Calculated properties

ordered Ga$_{0.125}$Al$_{0.875}$N (#8), Se-on-N substitution, ordered alloy, Wyckoff position 4b coordinated by 3 Al and 1 Ga atoms at 1.90 Å on average / DD-RSH-CAM / distance from the Se atom to its nearest neighbour, Al (charge +1): 2.27 Å / displacement of the Se atom from the lattice site (charge +1): 0.07 Å / distance from the Se atom to its nearest neighbour, Al (charge 0): 2.28 Å / displacement of the Se atom from the lattice site (charge 0): 0.16 Å / distance from the Se atom to its nearest neighbour, Al (charge -1): 2.28 Å / displacement of the Se atom from the lattice site (charge -1): 0.22 Å